Calculated properties

| Crystal | Symmetry | expt. | Functional | Result |
|---|---|---|---|---|
| orthorhombic Cr2SI3 | No. 46 | - | r2SCAN+rVV10 | density 5.11 g/cm³; energy above competing phases 86 meV/atom; cohesive energy 3.14 eV/atom; states at Fermi level 0.41 per eV per atom |
| rhombohedral BiK3Br6 | No. 146 | - | r2SCAN+rVV10 | density 3.55 g/cm³; energy above competing phases 37 meV/atom; cohesive energy 2.94 eV/atom |
| orthorhombic Mn4O3F4 | No. 43 | - | r2SCAN+U | density 4.44 g/cm³; energy above competing phases 126 meV/atom |
| CaPtF6 | R-3 | density = 4.86 g/cm³ (LiSbF6 type, powder) | r2SCAN meta-GGA | density 4.95 g/cm³; energy above competing phases -96 meV/atom; cohesive energy 4.22 eV/atom |
| PbCr2O4 | P2/c | - | r2SCAN+U | density 6.91 g/cm³ |
| orthorhombic Ga4Mg9Y5 | No. 38 | - | r2SCAN meta-GGA | density 3.71 g/cm³; energy above competing phases 71 meV/atom; cohesive energy 2.97 eV/atom; states at Fermi level 0.48 per eV per atom |
| tetragonal PbZrGeTe | No. 129 | - | r2SCAN meta-GGA | density 7.97 g/cm³; energy above competing phases 73 meV/atom; cohesive energy 4.28 eV/atom; states at Fermi level 0.44 per eV per atom |
| hexagonal Mn2K7O6Br3 | No. 174 | - | r2SCAN meta-GGA | density 2.25 g/cm³; energy above competing phases 33 meV/atom; cohesive energy 3.77 eV/atom |
| YMn3Al4O12 | Im-3 | - | r2SCAN+U | density 4.98 g/cm³; energy above competing phases 2 meV/atom |
| β-vanadyl phosphate | No. 62 | - | r2SCAN+U | density 3.23 g/cm³; energy above competing phases -64 meV/atom |
| UAu2 | P6/mmm | - | r2SCAN meta-GGA | density 16.73 g/cm³; energy above competing phases -99 meV/atom; cohesive energy 4.59 eV/atom; states at Fermi level 0.39 per eV per atom |
| Na2Ho3F11 | P1 | - | r2SCAN meta-GGA | density 5.76 g/cm³; energy above competing phases 54 meV/atom |
| orthorhombic Ti2GdLiO6 | No. 26 | - | r2SCAN+U | density 5.38 g/cm³; energy above competing phases -3 meV/atom |
| orthorhombic Bi3LiO4Br2 | No. 38 | - | r2SCAN+rVV10 | density 7.59 g/cm³; energy above competing phases -48 meV/atom; cohesive energy 3.82 eV/atom |
| orthorhombic BiLiO2 | No. 72 | - | r2SCAN+D3 | density 7.36 g/cm³; energy above competing phases -15 meV/atom |
| HfZr2Ir3Sb3 | P3m1 | - | r2SCAN meta-GGA | density 11.43 g/cm³; cohesive energy 6.28 eV/atom |